DFT results

## α-Al2O3 [R-3c], C-La pair (C_Al–La_Al), charge +1, C1 symmetry
PBEsol at r2SCAN's lattice results
mean separation of the defect's carbon atom from 3 neighbouring oxygen atoms: 1.299 Å